## InPtS₄ [P-1, no. 2]
r2SCAN+rVV10 results
ρ_calc: 4.80 g cm⁻³
energy relative to competing phases: 156 meV/atom
atomization energy per atom: 3.90 eV atom⁻¹

## Mg2Cd5FeSn4O16 [C2]
r2SCAN+U results
ρ_calc: 6.33 g cm⁻³
energy relative to competing phases: 21 meV/atom

## SnAlMn₄WTa [R3m, no. 160]
r2SCAN+rVV10 results
ρ_calc: 10.01 g cm⁻³
energy relative to competing phases: 104 meV/atom
atomization energy per atom: 4.76 eV atom⁻¹
density of states at the Fermi energy: 0.37 per eV per atom

## AlRuVO5 [P21/c]
r2SCAN+U results
ρ_calc: 5.59 g cm⁻³
energy relative to competing phases: 47 meV/atom
density of states at the Fermi energy: 0.09 per eV per atom

## 2H delafossite silver aluminate
r²SCAN results
ρ_calc: 6.29 g cm⁻³
energy relative to competing phases: -59 meV/atom
atomization energy per atom: 5.22 eV atom⁻¹

## NiSbO₅P [P-1, no. 2]
r2SCAN+U+rVV10 results
ρ_calc: 5.13 g cm⁻³
energy relative to competing phases: -26 meV/atom

## Au₃HSe₂O₈ [C2/m, no. 12]
r²SCAN results
ρ_calc: 6.46 g cm⁻³
energy relative to competing phases: 41 meV/atom
atomization energy per atom: 3.34 eV atom⁻¹

## ZrScYO₅ [P1, no. 1]
r²SCAN results
ρ_calc: 5.02 g cm⁻³
energy relative to competing phases: 24 meV/atom
atomization energy per atom: 7.32 eV atom⁻¹